{"formula": "CoAl3O6", "sg": "R3", "xc": "r2SCAN+U", "E_f [eV atom⁻¹]": -2.83}
{"formula": "intermetallic Lu2HfIr3", "sg": "P4/mmm", "xc": "r2SCAN meta-GGA", "V/N [Å^3/atom]": 18.3}
{"formula": "Sc2TaB6", "sg": "P6/mmm", "xc": "r2SCAN meta-GGA", "DOS at EF with SOC [per eV per atom]": 0.17, "cohesive energy including spin-orbit coupling [eV atom⁻¹]": 6.81}
{"formula": "Y2Fe3Co", "sg": "R-3m", "xc": "r2SCAN meta-GGA", "saturation magnetization [T]": 0.81, "Fermi-level spin polarization [%]": -16}
{"formula": "CaBi2SnO8", "sg": "Cmmm", "xc": "r2SCAN meta-GGA", "mean Bader charge on calcium atoms [e]": 1.61, "mean Bader charge on bismuth atoms [e]": 2.62, "mean Bader charge on tin atoms [e]": 2.61, "mean Bader charge on oxygen atoms [e]": -1.18}
{"formula": "La2MgH8 (lanthanum magnesium hydride)", "sg": "Immm", "xc": "r2SCAN meta-GGA", "electron band mass [m0]": 0.53}
{"formula": "NaMg4V3O12 (sodium magnesium vanadium oxide)", "sg": "I-42d", "xc": "HSE06 hybrid DFT", "theoretical band-gap energy [eV]": 4.96}
{"formula": "Ta3NbGa2B2 (tantalum niobium gallium boride)", "sg": "P3m1", "xc": "r2SCAN meta-GGA", "per-atom electron population of the occupied Ga(4p) states": 2.2, "mean energy of the filled gallium 4p states measured from the Fermi level [eV]": -2.80, "per-atom electron population of the occupied B(2p) states": 2.5, "mean energy of the filled boron 2p states measured from the Fermi level [eV]": -3.24}
{"formula": "MgSb", "sg": "Pnma", "xc": "r2SCAN+rVV10", "density of states at the Fermi energy [per eV per atom]": 0.19}
{"formula": "YRhNpO6 (yttrium rhodium neptunium oxide)", "sg": "P-31c", "xc": "r2SCAN meta-GGA", "theoretical band-gap energy [eV]": 1.53}
{"formula": "Ba2ScSnO6 (barium scandium tin oxide)", "sg": "Fm-3m", "xc": "r2SCAN meta-GGA", "minimum Sn–O interatomic distance [Å]": 2.06, "minimum Sc–O interatomic distance [Å]": 2.10, "minimum Ba–O interatomic distance [Å]": 2.94}
{"formula": "BaMnSe3 (barium manganese selenide)", "sg": "P21/m", "xc": "r2SCAN+rVV10", "Mn local moment [Bohr magnetons]": 3.29}
{"formula": "Rb2In2As3 (rubidium indium arsenide)", "sg": "C2/m", "xc": "HSE06 hybrid DFT", "theoretical band-gap energy [eV]": 0.00}
{"formula": "CrAlB (chromium aluminum boride)", "sg": "Cmcm", "xc": "r2SCAN meta-GGA", "reflectance dip wavelength [nm]": 450, "dip reflectivity R_dip [%]": 46}
{"formula": "In2GaI5 (indium gallium iodide)", "sg": "Cm", "xc": "r2SCAN+rVV10", "theoretical band-gap energy [eV]": 1.92}
{"formula": "RbTiSe3 (rubidium titanium selenide)", "sg": "P-1", "xc": "r2SCAN+rVV10", "energy separation between the two highest valence bands [eV]": 0.32}